Computed values

formula, space group, case, functional, remark, result
a-Ga-Zn-O (cation ratio Ga:Zn = 1:1), -, "O atom (bonded to 2 Ga and 1 Zn; 3.17 Å from the defect) at an O vacancy holding one H (charge -1; as H on metal; the missing O was bonded to 2 Ga and 1 Zn; nearest metals Zn at 1.7 Å, Ga at 1.7 Å, Ga at 2.1 Å, Zn at 3.4 Å and Ga at 3.5 Å)", r2SCAN, such values missed their lab check; a learned potential made the glass; metals trap two of the electrons, C_Q (e²qQ/h) of ¹⁷O 5.47 MHz; electric-field-gradient (EFG) asymmetry η 0.59
AlTa2C, P63/mmc, "Y diffusion via vacancies, initial configuration Y on Al site plus V(Al), ground-state pair has Y shifted to the Ta site", PBEsol on r²SCAN geometries, the same calculation in r2SCAN missed its lab check; an upper bound, activation energy for diffusion with a frozen-in vacancy concentration 0.78 eV
amorphous 4:1:1 indium-gallium-zinc oxide, -, "In atom (bonded to 6 O; 2.42 Å from the defect) at an O vacancy with one H 4.2 Å away (charge -1; as H on metal; the missing O was bonded to 1 In and 2 Ga; the metals nearest to the vacant site are Zn at 1.7 Å, In at 1.8 Å, In at 2.3 Å, In at 2.4 Å and Ga at 3.5 Å)", LAK on r²SCAN geometries, "such values missed their lab check, which had only other elements; a learned potential made the glass; metals trap two of the electrons, and in HSE06 such forms are almost never as stable as charge +1", ¹¹⁵In C_Q 120 MHz
elementary step HCOOH* → HCO* + OH* over Ir(111) in the presence of 2.9 preadsorbed PF3 species per nm², -, surface cell area 1.03 nm², harmonic transition-state theory on r²SCAN+rVV10//rev-vdW-DF2, the same calculation in rev-vdW-DF2 missed its lab check on clean surfaces' barriers; any barrier to entering the layer is left out, "common logarithm of the reaction probability per surface collision from the gas phase at 300 °C, layer blocking not included -0.2"
Ta-doped rutile GeO2 (P42/mnm) with 2.08% of the Ge sites substituted (7.5×10²⁰ cm⁻³), -, "neutral dopants on a regular lattice, r2SCAN cell of the dopant-free crystal", r2SCAN, "not checked against measurements; dopant states pin the Fermi level, so the carrier count is an estimate", "difference in Fermi level depth in the conduction band (with SOC minus without, undoped host, rigid bands, equal electron count) 0.000 eV"
a-In-Ga-O (cation ratio In:Ga = 2:1), -, "In atom (bonded to 6 O; 3.07 Å from the defect) at interstitial H (charge +1; as a hydroxyl; nearest metals In at 2.5 Å, In at 2.5 Å, In at 2.6 Å, In at 2.9 Å and Ga at 3.0 Å)", HSE06 on r²SCAN geometries, "such values missed their lab check, which had only other elements; a learned potential made the glass", ¹¹⁵In C_Q 176 MHz
bare W(110), -, "C atom (bonded to H and 2 C, and to W of the surface) of intact adsorbed Ru(EtCp)2, coverage 0.88 per nm²", PBEsol ΔSCF on r²SCAN+rVV10 geometries, "not checked against measurements; partly dissociated, with a bond stretched by over 18%", "C 1s core-level shift (CLS), vacuum-aligned by adding the adsorbate-free surface's work function, referenced to C bonded to H, 2 C and Ru in an isolated Ru(EtCp)2 molecule (heavy-neighbour distances 1.43, 1.43 and 2.18 Å) -1.13 eV"
distorted cubic TaN(100) without adsorbates, -, "surface Ta atom (bonded to 5 N, and to F of the adsorbate; 0.5 Å below the adsorbate-free surface's top heavy atom; one of 4 alike) beside reacted SF4 (split into S (on Ta) and 4 × F (on Ta)), θ = 0.65 nm⁻²", RPBE ΔSCF on r²SCAN+rVV10 geometries, "its lab check passed, but had no case like this; the thin slab distorts; the surface is metastable, as it has a lower form; the slab is probably too thin, so it may be 0.4 eV off; its calibration, in a metal, may not carry over; other products may be lower", Ta 4f7/2 core-level binding energy relative to EF (calibrated against one experimental peak) 24.24 eV
BCl3 on amorphous Ta2O5 with 4.7 OH/nm², -, "coverage 0.79 × 10¹⁴ cm⁻², molecular state", RPBE-D3//r²SCAN+rVV10, "not checked against measurements; one small patch, and a learned potential made the glass; the surface is metastable, as it has a lower form", "adsorption energy, defined as E(adsorbate/surface) − E(surface) − E(free adsorbate) -1.40 eV"
amorphous SiO2 with 4.1 OH per nm², -, "band of the Si-O stretch of OH bonded to Si (the lower in wavenumber of 2 such; one mode per cell) at the reacting site before the step O-H* + O-Si(nPr)Cl2* → (O)2Si(nPr)Cl* + HCl (earlier: Si(nPr)Cl3 binds at O-H and loses Cl as HCl), 1.5 nm² cell", r²SCAN+rVV10, "such values missed their lab check in r2SCAN+rVV10; one small patch, and a learned potential made the glass", "harmonic frequency 936 1/cm; harmonic freq. (deuterated, H → D) 928 1/cm"
a-Ga-Zn-O (cation ratio Ga:Zn = 1:2), -, "Zn atom (bonded to 4 O; 2.72 Å from the defect) at an O vacancy holding two H (charge +2; as one H on metal and a hydroxyl; the missing O was bonded to 2 Ga and 1 Zn; nearest metals Ga at 1.9 Å, Ga at 1.9 Å, Ga at 2.9 Å, Zn at 3.0 Å and Zn at 3.3 Å)", r2SCAN, "not checked against measurements; a learned potential made the glass; without the cell's charged background, about 0.2 eV higher per unit of positive charge; with the core hole its sign may differ", "ΔEB(Zn 1s, initial state) with respect to the pristine-film Zn average 0.37 eV; change in the atom's initial-state Zn 1s binding energy on introducing the defect 0.01 eV"
monoclinic Ga2O3, -, "Cd_Ga, octahedral Ga site, -1 charge state", r2SCAN, -, Cd self-force constant along the softest principal axis 9.2 eV/Å²; on-site IFC of Cd (intermediate axis) 15.8 eV/Å²; on-site IFC of Cd (stiffest axis) 17.4 eV/Å²
RhCl(PF3)2(a) → RhCl(PF3)(a) + PF3(a) on boron-precovered rhodium (111) at 23.5 B nm⁻², -, surface cell area 1.57 nm², rev-vdW-DF2, "this method missed its lab check on clean surfaces' barriers; the layer has a lower arrangement that the search missed; the barrier may be far too high, as the path may not begin at the reactant's lowest pose; the surface itself rearranges; the search may have missed a lower arrangement of the layer; the clean surface's value is doubtful", "transition-state destabilisation relative to the clean surface, both energies referenced to the gas (positive = less stable) 0.10 eV"
cassiterite (SnO2), -, "Be_Sn, orientationally averaged, 1×10²⁰ cm⁻³ defects in the -2 charge state, Be displaced from the lattice site on relaxation, without phonon–carrier scattering", PBEsol (partly with r²SCAN force constants) + T-matrix and Boltzmann transport, the same calculation in r2SCAN missed its lab check on dopants that give free carriers; the defect's scattering is probably a little low, phonon thermal conductivity kph at 300 K for a Casimir length of 20 nm 7.99 W m-1 K-1; phonon thermal conductivity kph at 300 K for a Casimir length of 100 nm 12.3 W m-1 K-1; phonon thermal conductivity kph at 300 K for a Casimir length of 1000 nm 17.3 W m-1 K-1
polar o-ZrO2 with 6.25% of the cations replaced by La and 1.56% of the O sites left vacant as compensation, -, "Zr30La2O63 SQS (one configuration), (001) film strained biaxially by -3%, collective polarization reversal, anions crossing the cation planes, Pbcm-mediated", r²SCAN+rVV10, not checked against measurements, "polarization switching barrier 94.9 meV per formula unit; total energy change on polarization reversal with the dopant configuration frozen 6.7 meV per formula unit; ferroelectric polarization Ps along c, half of the total reversal 2P_s 61.9 μC/cm²"
amorphous 1:2:1 indium-gallium-zinc oxide, -, "Ga atom (bonded to 4 O; 3.17 Å from the defect) at interstitial H (charge -1; as H on metal; nearest metals Zn at 1.6 Å, Ga at 1.8 Å, Ga at 2.6 Å, Ga at 3.2 Å and In at 3.2 Å)", HSE06 on r²SCAN geometries, "such values missed their lab check; a learned potential made the glass; usually not the lowest form at this charge; includes a lasting rearrangement of the glass; the sign means little, as η is near 1", C_Q(⁷¹Ga) 16.2 MHz
Pt, Fm-3m, "Zn on Pt's site at the 1/2⟨110⟩ edge dislocation, slip vector 1/2⟨110⟩ on (111), line sense along ⟨112⟩, one defect per 9.6 Å of dislocation length", PBEsol, -, nearest-neighbor distance of Zn in the bulk 2.74 angstrom; Löwdin partial charge of Zn in bulk material 1.01 e
TaAs, I41md, "free-standing 1.17 nm thick (001) film, thickness: 8 atomic layers, termination: asymmetric (Ta on top), top-side adsorbate: ordered N at 8.4 atoms/nm², temperature: 300 K, transport axis: in-plane <100> with the higher conductance", r2SCAN, not checked against measurements, width-normalised ballistic conductance for a chemical potential shift of -0.2 eV 6.70 G₀/nm; width-normalised ballistic conductance for a chemical potential shift of -0.1 eV 7.01 G₀/nm; width-normalised ballistic conductance for a chemical potential shift of +0.1 eV 4.07 G₀/nm; width-normalised ballistic conductance for a chemical potential shift of +0.2 eV 3.31 G₀/nm
β-Si3N4, -, "Al_Si–Al_Si center, charge -1, spin 1/2, about Cs symmetry, nucleus: Si with 4 N at 1.69 to 1.75 Å, 4.32 Å from the atom with the most spin, mean of 2 alike", PBEsol on HSE06 geometries, the isotropic part lacks core polarization, A_iso(²⁹Si) 1.26 MHz; silicon-29 dipolar hyperfine coupling constant (A∥ − A_iso)/2 -0.12 MHz
monoclinic ZrO2, P21/c, "Si_Zr–V_O center, charge +1, spin 1/2, on the O site with 3 Zr at a mean 2.09 Å, about C1 symmetry, nucleus: Zr with 6 O at 2.04 to 2.35 Å, 3.82 Å from the atom with the most spin", HSE06, this charge is never the stable one, net spin within the atom's Voronoi cell 0.321 electrons; atomic s spin population ρs (PAW sphere) 0.037 electrons; net p-electron spin within the atom's projector augmented-wave sphere 0.005 electrons; atomic d spin population ρd (PAW sphere) 0.140 electrons; f-projected spin magnetization within the atom's PAW sphere 0.001 electrons
amorphous 1:1:4 indium-gallium-zinc oxide, -, "O atom (bonded to 4 Zn at 1.93 to 2.01 Å), pristine structure from quench run 5", HSE06 on r²SCAN geometries, such values missed their lab check; a learned potential made the glass, C_Q (e²qQ/h) of ¹⁷O 2.84 MHz
amorphous 1:4:1 indium-gallium-zinc oxide, -, "Ga atom (bonded to 5 O; 1.97 Å from the defect) at an O vacancy (charge +2; the missing O was bonded to 1 In, 1 Ga and 1 Zn; nearest metals Ga at 2.0 Å, Zn at 2.3 Å, In at 2.8 Å, Ga at 3.1 Å and Zn at 3.1 Å)", HSE06 on r²SCAN geometries, such values missed their lab check; a learned potential made the glass; includes a lasting rearrangement of the glass, C_Q(⁷¹Ga) 22.6 MHz
a-In-Ga-O (cation ratio In:Ga = 1:1), -, "O atom (bonded to 3 In and 1 Ga; 2.62 Å from the defect) at interstitial H (charge -1; as H on metal; nearest metals Ga at 1.5 Å, In at 2.0 Å, In at 2.8 Å, Ga at 3.1 Å and In at 3.5 Å)", HSE06 on r²SCAN geometries, "such values missed their lab check; a learned potential made the glass; usually not the lowest form at this charge; the sign means little, as η is near 1", C_Q (e²qQ/h) of ¹⁷O -3.48 MHz
4H-SiC, -, "vanadium substituting for Si complexed with a native C interstitial, lowest-energy structure taken separately for each charge", HSE06, not checked against measurements, "change in defect formation energy at -1.5% volumetric strain under hydrostatic deformation, charge state -1, Fermi level at the VBM 302 meV; change in defect formation energy at +1.5% volumetric strain under hydrostatic deformation, charge state -1, Fermi level at the VBM -295 meV; change in defect formation energy at -2% biaxial strain in the (001) plane for charge state -1, with the Fermi level at the VBM 279 meV; change in defect formation energy at +2% biaxial strain in the (001) plane for charge state -1, with the Fermi level at the VBM -483 meV; change in defect formation energy at -1% strain under uniaxial stress along [100] for charge state -1, most favorable orientation, Fermi level at the VBM 1 meV; change in defect formation energy at +1% strain under uniaxial stress along [100] for charge state -1, most favorable orientation, Fermi level at the VBM -116 meV"